Computed values

ErAsSe (space group Pnma, no. 62) | DFT-r2SCAN | enthalpy of formation -1.63 eV/atom
Li4BaMg2 (space group Cmmm, no. 65) | r²SCAN+rVV10 | enthalpy of formation 0.03 eV/atom
MnSn7Nb8O28 (space group C2, no. 5) | r²SCANh | enthalpy of formation -2.29 eV/atom
CuAlP2S6 (space group P21) | r²SCAN+rVV10 | enthalpy of formation -0.55 eV/atom
Mg2In2Se2S3 (space group P-3m1, no. 164) | DFT-HSE06 | enthalpy of formation -1.06 eV/atom
CsSm2CuSe4 (space group Cmcm, no. 63) | DFT-r2SCAN | enthalpy of formation -1.76 eV/atom
ZrTaN (space group P3m1, no. 156) | DFT-r2SCAN | enthalpy of formation -1.17 eV/atom
SbTe5 (space group P2/m, no. 10) | r²SCAN+D4 | enthalpy of formation 0.02 eV/atom
ordered Cd0.25Zn0.75Se (space group I-42m, no. 121) | DFT-r2SCAN | enthalpy of formation -0.82 eV/atom
Mg2SeS (space group I-42d) | DFT-r2SCAN | enthalpy of formation -1.55 eV/atom
Te3SeO8 (space group P-1, no. 2) | r²SCAN+rVV10 | enthalpy of formation -1.04 eV/atom
NaCl-type SnAs | DFT-r2SCAN | enthalpy of formation -0.05 eV/atom
MgZnFe2Ti2(PO4)6 (space group R3, no. 146) | r²SCAN+U | enthalpy of formation -2.56 eV/atom
gamma′-TaCo3, spin-restricted | DFT-r2SCAN | enthalpy of formation -0.05 eV/atom
Bi2Ga2Te5 (space group P-3m1, no. 164) | rev-vdW-DF2 | enthalpy of formation -0.18 eV/atom
Zr3Mn4Si4 (space group Immm, no. 71), spin-restricted | DFT-r2SCAN | enthalpy of formation -0.48 eV/atom
Zr48Ge16C (space group P2), no spin | DFT-r2SCAN | enthalpy of formation -0.59 eV/atom
Sr9Ca17PbO27 (space group R3m) | DFT-r2SCAN | enthalpy of formation -3.03 eV/atom
CuZn3InS5 (space group C2221, no. 20) | DFT-r2SCAN | enthalpy of formation -0.84 eV/atom
Zn2V4O9 (space group C2/c, no. 15) | r²SCAN+U+rVV10 | enthalpy of formation -2.27 eV/atom
MgRh6SiP3 (space group P-6m2) | r²SCAN+rVV10 | enthalpy of formation -0.85 eV/atom
CuAlTeS (space group Cc, no. 9) | HSE06+D3 | enthalpy of formation -0.65 eV/atom
BiSbS3 (space group Pnma, no. 62) | HSE06+D3 | enthalpy of formation -0.37 eV/atom
LaSb3Se6 (space group P21/m, no. 11) | HSEsol | enthalpy of formation -0.78 eV/atom
Ca2CrNbO6 (space group P21/c, no. 14) | DFT-PBEsol | enthalpy of formation -2.83 eV/atom
CaLaAlO4 (space group Cmcm) | DFT-HSE06 | enthalpy of formation -3.29 eV/atom
4H-SnS2 | vdW-DF-cx | enthalpy of formation -0.45 eV/atom; vs measured: SnS2 (P-3m1): formation enthalpy -154 kJ/mol, or -0.532 eV/atom (298 K)
Na2SnO3 (space group Cmcm, no. 63), spin-restricted | r²SCAN+rVV10 | enthalpy of formation -1.79 eV/atom; vs measured: Na2SnO3 (phase not stated): formation enthalpy -1154 kJ/mol
Ba2MgB6O12 (space group R-3, no. 148) | r²SCAN+rVV10 | enthalpy of formation -2.91 eV/atom
Ag24SbP7Se32 (space group Cm) | HSEsol | enthalpy of formation -0.18 eV/atom
Ta4MoMn (space group P4/mmm, no. 123) | DFT-r2SCAN | enthalpy of formation -0.10 eV/atom
Zr5Hg3 (space group P4/mmm) | DFT-r2SCAN | enthalpy of formation -0.21 eV/atom